Calculated properties

We ran PET-OMAD-S (machine-learned potential) on copper aluminum ditelluride (R-3m) and found that its lowest zone-center optical phonon frequency (negative if imaginary) is 57.70 cm⁻¹.
When Na2Li2SeTe (P4mm) is calculated with PET-OMat-S (machine-learned potential), the lowest zone-center optical phonon frequency (negative if imaginary) is 83.09 cm⁻¹.